Calculated properties

In the lab, unstrained SiO2 (phase not stated) shows a band gap of 9.0 eV (indirect). According to HSE06@PBE, beta-quartz silicon dioxide (-3.6% [1-100] uniaxial strain) has a calculated E_g of 7.4 eV. At the Stillinger-Weber (force field) level, Hg5S2Se2Te (space group R3m) shows a lowest zone-centre optic mode frequency (negative when imaginary) of 25.29 cm^-1. At the r²SCAN level, TiSnSe4 (space group Pmc21) (remark: doubtful: it includes the strain energy of another functional's geometry) shows an energy difference ΔE with respect to the P3m1 arrangement having 0% dissimilar-atom pairs of 38.57 meV per atom. According to HSE06@PBE, ordered Ga0.5Al0.5Sb (space group R3m) has a calculated direct gap E_g,dir of 0.841 eV. According to PET-OMat-S (machine-learned potential), W2SeS6O3 (space group Cmmm) has a G_H of 33.41 GPa, a VRH-averaged elastic modulus E of 85.11 GPa, a ν (Hill average) of 0.274, a longitudinal sound speed in the polycrystalline material of 5.072 km s⁻¹, a polycrystalline transverse sound velocity of 2.832 km s⁻¹ and a Debye characteristic temperature from elastic data of 330.9 K. At the PW91 level, Ag2S (silver sulphide) (space group Cmcm) (-0.8% equibiaxial strain in (001)) (remark: doubtful: it relaxed to a cell whose proportions differ from the given one's by over 8%) shows a strain energy per atom of 0.818 meV per atom and an average in-plane normal stress (+ tensile, − compressive) of -0.737 GPa. At the GGA-PBEsol level, CrMnB8 (space group C2/m) (+1.5% equibiaxial strain in (001), other strain components zero) shows a magnetization M of 0.1 μB/atom. At the rev-vdW-DF2 level, W2MoReTe8 (space group Pm) shows an enthalpy of formation of -0.1 eV/atom. According to GGA-PBE, anatase HfO2 (space group I41/amd) (-2% biaxial strain in the (001) plane) has an ε_zz (z normal to the (001) plane) of 2.612 %. At the PBE+D3 level, Bi2Sb2Se3Te3 (space group R3m) (+2% uniaxial strain along [1-100]) shows a calculated E_g of 0.2 eV. According to GGA-PBE, CoNi2Si6 (space group I4/mmm) has an enthalpy of formation of -0.4 eV/atom. According to GGA-PBE, an atomically thin sheet of SnSe2 (tin(IV) selenide) has an IP of 6.1 eV. According to GGA-PBE, Nb3Cr2N5 (space group C2/m) has a shortest center-to-vertex distance in the N coordination polyhedron of 2.060 angstrom and a first-shell N bond distance (max.) of 2.251 angstrom. According to GGA-PBE, ZrSiO4 (space group Cmmm) has a lowest zone-centre optic mode frequency (negative when imaginary) of 144.4 cm^-1. At the PBEsol+SOC level, InGaAl2P4 (space group P-42m) shows a calculated E_g of 1.4 eV. According to MACE-MPA-0 (machine-learned potential), KSb2 (space group C2/m) has a V/N of 39 Å³ per atom.